Calculated properties

| Compound | Symmetry | Case | Theory | Remark | Result |
|---|---|---|---|---|---|
| α-cristobalite SiO2(101) with 4.9 single silanols per nm² | - | band of the O-H stretch of hydrogen-bonded OH bonded to Si (the lower in wavenumber of 2 such; one mode per cell) at the reacting site after the step O-HfCl3* + glycol → O-HfCl2(OCH2CH2OH)* + HCl (earlier: HfCl4 binds at O-H and loses Cl as HCl), 1.6 nm² cell | PBEsol | not checked against measurements; another conformer than in r2SCAN+rVV10; the product may have lower forms; rough, from few k-points | IR intensity per cell summed over both in-plane directions 1300 km/mol |
| β-silicon carbide | - | substitutional phosphorus impurity at the silicon site complexed with a silicon vacancy, charge-state-specific ground-state geometry | DD-r2SCAN | not checked against measurements | relaxation volume of the defect with charge -1, electron chemical potential at the VBM 0.0 Å^3; Ω_rel for q = -1 with EF at the conduction-band minimum 0.3 Å^3; min. slope of formation energy vs. (001) biaxial tensile strain across orientational variants of the defect, q = -1, EF = VBM -45 meV/%; largest (most positive) strain derivative of the formation energy among defect orientations, (001) biaxial tension, charge state -1, Fermi level at the valence band maximum 23 meV/%; lowest slope of formation energy vs. tensile strain among defect orientations, uniaxial stress along [110], charge -1, Fermi level at the valence band maximum -61 meV/%; upper limit over orientations of the formation energy vs. tensile strain slope, uniaxial stress along [110], charge -1, Fermi energy at the valence band edge 26 meV/% |
| monoclinic zirconium dioxide | P21/c, monoclinic | substitutional lanthanum impurity at the zirconium site complexed with an oxygen vacancy, charge -2, spin 1/2, on the O site with 3 Zr at a mean 2.09 Å, about C1 symmetry, nucleus: Zr with 7 O at 2.06 to 2.26 Å, 3.55 Å from the atom with the most spin | DD-PBE0 on HSE06 geometries | hardly checked against measurements for such a metal; much of the isotropic part may be the PAW potential's error; the isotropic part is numerically unsure by about 3 MHz; the orbital term is left out, and may be large; the isotropic part lacks core polarization | ⁹¹Zr isotropic hyperfine coupling constant -6.96 MHz |
| SiF3CH3 adsorbed on Pt(111) | - | - | r2SCAN+rVV10//rev-vdW-DF2 | the same calculation in rev-vdW-DF2 missed its lab check on binding energies | ΔG_ads (harmonic approximation, 200 °C, 10 Pa) 0.69 eV; ΔG_ads (harmonic approximation, 300 °C, 10 Pa) 0.91 eV; ΔG_ads (harmonic approximation, 400 °C, 10 Pa) 1.13 eV |
| third saddle point along the reaction path for Ta–O bond rupture by HF in water-solvated TaO(OH)2-OTaO(OH)2 (cluster model for Ta2O5) | - | 6 further explicit waters, etchant at 1 mol/L, a path on which the metal first binds the new group; at this point: Ta-O breaks | B3LYP-D4/C-PCM | - | tantalum–oxygen separation along the bond to the leaving group 3.135 Å; abs(ν_imag) 46 1/cm |
| cubic gallium phosphide | - | substitutional oxygen impurity at the phosphorus site complexed with a substitutional tellurium impurity at the phosphorus site, charge state +1, total spin 1/2, approximate point group C1 | PBEsol on HSE06 geometries | this charge is never the stable one | total net spin on gallium atoms 0.57 electrons; total net spin on oxygen atoms 0.10 electrons; total net spin on phosphorus atoms 0.32 electrons; total net spin on tellurium atoms 0.01 electrons |
| SiO2 on a 4H-SiC(1-100) substrate | - | added C atom (bonded to 3 C at 1.48 to 1.56 Å; 1.0 Å into the 4H-SiC from the interface) at interstitial C (charge -1; spin moment 1 μB; 0.9 Å into the 4H-SiC from the interface) in a stack | PBEsol ΔSCF on HSE06 geometries | atoms' shifts narrowly missed their lab check; one small model of the interface; the mean of any spin-split line; includes a wider rearrangement of the stack; atoms move off their sites; includes a move of the unpaired electrons, which photoemission may not show | C 1s XPS peak shift toward higher binding energy relative to the mean line inside defect-free 4H-SiC 0.72 eV |
| SiH2(NHtBu)2 adsorbed on bare MgO(100) | - | coverage 0.71 × 10¹⁴ cm⁻², molecular state | rev-vdW-DF2//r2SCAN+rVV10 | not checked against measurements | binding energy to the surface (negative if bound) -1.36 eV |